DFT-r2SCAN predicts that rocksalt-structured GaN with substitutional Er at a cation fraction of 41.7% (stress-free, one quasi-random Ga28Er20N48 cell) (remark: the same calculation in r2SCAN+rVV10 missed its lab check) has an energy above the wurtzite phase of 344.4 meV per formula unit.
r²SCAN+rVV10 gives Pca2_1 HfO2:Sn with 6.25% Sn on the cation sublattice and 1.56% uncompensated O vacancies on the O sublattice (stress-free, one quasi-random Hf30Sn2O63 cell, uniform polarization reversal through the tetragonal structure) (remark: this method missed its lab check; the tetragonal structure is distorted; real films switch at far lower fields) an intrinsic coercive field for forward switching, from the steepest slope of the energy path of 16.3 MV/cm and an intrinsic switching field from the maximum slope of the energy path, backward of 12.1 MV/cm.
PBEsol on HSE06 geometries predicts that interstitial Y in diamond cubic Si [Fd-3m] (charge +1, spin 1, about C3v symmetry) (remark: the ground state is unsure) has a total net spin on silicon atoms of 1.77 electrons and a total net spin on yttrium atoms of 0.23 electrons.
DD-r²SCAN gives Ge on Al's site in wurtzite AlN [P63mc] (net spin 1 μB at charge 0 and 0 μB at charge -1) (remark: one charge is never the lowest (negative U)) a mass-weighted displacement ΔQ between charge states 0 and -1 of 4.22 amu^½ Å and a largest atom displacement on changing charge state, 0/-1 of 0.78 Å.